Computed values

With harmonic transition-state theory on r2SCAN+rVV10//rev-vdW-DF2, we obtain for the reaction N2H4* → 2 NH2* on Mo(110) precovered with 6.2 Br per nm² (1.12 nm² cell) (remark: the same calculation in rev-vdW-DF2 missed its lab check on clean surfaces' barriers; any barrier to entering the layer is left out) a log10 of the reactive sticking probability at 300 °C, assuming no blocking by the layer of 0.0.
With harmonic transition-state theory on RPBE//rev-vdW-DF2, we obtain for the reaction Ru(acac)2(CO)2* → Ru(CH3C(O)CHC(CH2)O)(acac)(CO)2* + H* on Ru(0001) precovered with 1.3 acac per nm² (1.59 nm² cell, acac: acetylacetonate) (remark: the barrier may be too high, as the path starts above the reactants' lowest state; any barrier to entering the layer is left out; may be too fast, as any rise to the separated fragments isn't counted) a log10 of the reactive sticking probability at 300 °C, assuming no blocking by the layer of -17.8.
Calculations on the bond-breaking step N2H4* → NH2NH* + hydrogen adatom on iridium (111) with a preadsorbed NH density of 3.9 nm⁻² (1.03 nm² cell) with harmonic transition-state theory on r2SCAN+rVV10//rev-vdW-DF2 (remark: the same calculation in rev-vdW-DF2 missed its lab check on clean surfaces' barriers; the layer has a lower arrangement that the search missed; the search may have missed a lower arrangement of the layer; any barrier to entering the layer is left out) yield a log10 of the reactive sticking probability at 300 °C, assuming no blocking by the layer of 0.0.
Calculations on the reaction Rh(acac)(cod)* → Rh(cod)* + acac* on Rh(111) precovered with 10.2 H per nm² (1.57 nm² cell, acac: acetylacetonate, cod: 1,5-cyclooctadiene) with harmonic transition-state theory on optB88-vdW//rev-vdW-DF2 (remark: the same calculation in rev-vdW-DF2 missed its lab check on clean surfaces' barriers; any barrier to entering the layer is left out; DFT didn't follow the whole path; may be too fast, as any rise to the separated fragments isn't counted) yield a log10 of the reactive sticking probability at 300 °C, assuming no blocking by the layer of 0.0.
With harmonic transition-state theory on optB88-vdW//rev-vdW-DF2, we obtain for the surface dissociation step AlH2I* + * → AlHI* + H* on Al/Ir-terminated IrAl(110) (remark: the same calculation in rev-vdW-DF2 missed its lab check on barriers) a log10 of the reactive sticking probability at 300 °C of 0.0.